HgTlNaF6 [I4mm] by DFT-HSE06 => calculated band-gap energy 1.81 eV
Ti2PbO6 [P4_2/mnm] by HSE06+D3 => calculated band-gap energy 2.55 eV
ordered Rb0.5Na0.5O [P6_3/mmc] by DFT-HSE06 => calculated band-gap energy 3.25 eV
InPbF7 [P2_1/c] by DFT-HSE06 => calculated band-gap energy 4.08 eV
CsCl-type NpTe by r2SCAN+rVV10 => calculated band-gap energy 0.00 eV
α-YSF [P4/nmm] by TASK => calculated band-gap energy 2.45 eV
MoTl2O4 [C2] by an optimally tuned hybrid with spin-orbit coupling => calculated band-gap energy 5.24 eV
ScK3Br6 [C2] by DFT-HSE06 => calculated band-gap energy 4.87 eV
CaLi2GeO4 [I-42m] by DFT-HSE06 => calculated band-gap energy 6.18 eV
Mg2Hg [Pnma] by DFT-r2SCAN => calculated band-gap energy 0.00 eV; vs experiment: Mg2Hg (phase not stated): band gap = 0 eV (a metal, no gap)
Dy2S3 [Pnma] by DFT-r2SCAN (remark: 4f levels left out) => calculated band-gap energy 0.89 eV; vs experiment: band gap = 1.77 eV (orthorhombic)
AlScCO [P6_3mc] by r2SCAN+rVV10 => calculated band-gap energy 1.49 eV
Tl3GaS3 [P-1] by DFT-HSE06 => calculated band-gap energy 1.75 eV
ZnPt2 [I4/mmm] by DFT-PBE => calculated band-gap energy 0.00 eV
LiTiO5P [Aem2] by DD-r2SCANH => calculated band-gap energy 6.81 eV
Al2CuTlTe4 [I-4m2] by HSE06+D3 => calculated band-gap energy 1.26 eV
Ba2OTe [P4/nmm] by DFT-HSE06 => calculated band-gap energy 2.61 eV; vs experiment: optical gap = 3.0 eV (approximate value)
layered perovskite TiLaLiO4 by r2SCAN+rVV10 => calculated band-gap energy 2.87 eV
Hg4Nb2Ta8C5 [R-3m] by DFT-r2SCAN => calculated band-gap energy 0.00 eV
RbI5 [Cc], NSP calculation by r2SCAN+rVV10 => calculated band-gap energy 1.59 eV
CuPN2 [I-42d] by DD-r2SCANH with spin-orbit coupling => calculated band-gap energy 3.60 eV
PdPbO2 [Imma] by DFT-HSE06 => calculated band-gap energy 0.87 eV
Sr2PdAu [Fm-3m] by DFT-r2SCAN => calculated band-gap energy 0.00 eV
HgAs2O6 [P-31m] by DFT-HSE06 => calculated band-gap energy 2.64 eV
SnTiSb [Pnma] by DFT-PBEsol => calculated band-gap energy 0.00 eV
ZnCdHg2S4 [P-4m2] by DFT-HSE06 => calculated band-gap energy 1.01 eV
K2NiF4-type ZrBa2O4 by DFT-HSE06 => calculated band-gap energy 4.61 eV
Al2MgLa2S7 [P-42_1m] by DFT-r2SCAN => calculated band-gap energy 3.12 eV
Ni4ThLa [F-43m] by DFT-r2SCAN => calculated band-gap energy 0.00 eV
Os2Re2Mo3C4 [R3m] by DFT-r2SCAN => calculated band-gap energy 0.00 eV
TlYO2Br2 [P21/m] by DFT-HSE06 => calculated band-gap energy 2.52 eV
Sn3SrS4 [Cm] by an optimally tuned hybrid with spin-orbit coupling => calculated band-gap energy 1.82 eV